DFT results

Crystal & Space group & Case & Method & Calculated electronic band gap [eV] \\
\hline
C16Cl8N2 & P-1 & - & DD-RSH-CAM & 2.82 \\
Mn4Fe3Pd & Fmmm & - & PBEsol+DMFT & 0.00 \\
GaFe6Ta & P4/mmm & +3% uniaxial strain parallel to [001] & DFT (PBEsol) & 0.00 \\
Al2In4P5As & P3m1 & (0001) in-plane biaxial strain of -0.8% & hybrid DFT (HSE06) & 1.57 \\
Hg3MgSe2Te2 & Cmm2 & fixed MgCd3Se2Te2 cell & DFT (PBEsol) & 0.00 \\
CdMg2H6 & Fm-3m & fixed Mg2FeH6 cell & DFT (r2SCAN) & 0.00 \\
NaHSe & P21/m & strained +2.25% in shear between [001] and [010] & DFT (r2SCAN) & 3.18 \\
PdV3N & Pm-3m & - & hybrid DFT (HSE06) & 0.00 \\